Computed values

Ir₃RuSc₄ (I4/mmm), Sc-site Nb, sublattice concentration 1/16 | HSE06 | density of states N(E) averaged over approximately EF ± 0.4 eV 0.159 states/eV per atom
MnSc₂Si₂Ti (P4̄m2), (0 0 1)-oriented surface, 7.0 Å thin film | MS0 (remark: doubtful) | density of states N(E) averaged over approximately EF ± 0.2 eV 0.637 states/eV per atom | spin polarisation of the electronic states near the Fermi level 22.33 % | largest atomic spin magnetic moment 2.372 μB
BiKO₂ (C2/c), (1 0 0)-oriented surface, 12.8 Å thin film | PBEsol | computed VBM–CBM gap 1.90 eV
ScZn₂Zr (Fm3̄m), (1 1 0)-oriented surface, 7.0 Å thin film | HSE06 (remark: doubtful: it includes the strain energy of another functional's geometry) | specific surface energy 1.59 J/m²
CaGe₂PdRh (I4̄m2), neutral Pd-site vacancy, 25-atom supercell, elemental reference states | PET-OMat-S (machine-learned potential) | formation enthalpy 1.00 eV
Ag₂Cl₃Rb (Immm) | r2SCAN | electron effective mass m* 0.38 m_e
cubic Laves phase Co₂Ta, Co-site Ti, sublattice concentration 1/16 | PBEsol | density of states N(E) averaged over approximately EF ± 0.4 eV 1.342 states/eV per atom | total magnetic moment per cell 0.017 μB | largest atomic spin magnetic moment 0.003 μB
NO₅V₂W (Cmm2), two dopants in close proximity | PET-OMat-S (machine-learned potential) | energy of the pair relative to the two isolated defects -0.097 eV
BaMg₂O₈P₂ (P3̄), (101̄1)-oriented surface, 4.0 Å thin film | HISS | electron affinity 1.61 eV
huntite-type Al₃B₄EuO₁₂, O-site F (site 2 of 3), sublattice concentration 1/24 | r2SCAN | density of states N(E) averaged over approximately EF ± 0.4 eV 0.110 states/eV per atom | spin polarisation of the electronic states near the Fermi level 100 % | total magnetic moment per cell 13 μB | largest atomic spin magnetic moment 6.405 μB
InIrRhTi (I4̄m2), In-site Sn, sublattice concentration 1/8 | LDA (VWN) | density of states N(E) averaged over approximately EF ± 0.4 eV 0.426 states/eV per atom
Ge₂Pd₂Pt (Cmc2₁), (1 0 0)-oriented surface, 5.7 Å thin film | PBEsol (remark: doubtful) | density of states N(E) averaged over approximately EF ± 0.2 eV 0.522 states/eV per atom
Rb2ZrCl4Br2 (I4/m), (101) surface, 6.0 Å film | HSE12 (remark: doubtful: it includes the strain energy of another functional's geometry) | specific surface energy 0.05 J/m²
Cs₂MgSnTe₄ (I4̄2m) | PBEsol (remark: without LO-TO splitting) | highest phonon wavenumber at q = 0 (without LO–TO splitting) 244 1/cm
MgPtSc (Pnma), neutral Pt-site vacancy, 24-atom supercell | PBEsol | density of states N(E) averaged over approximately EF ± 0.4 eV 0.714 states/eV per atom
Ag₃MnS₄ (I4̄2m), (1 0 0)-oriented surface, 11.2 Å thin film | PBEsol+DMFT | largest long-lived d-shell local moment in the paramagnetic state 2.913 μB | largest instantaneous d-shell magnetic moment 3.255 μB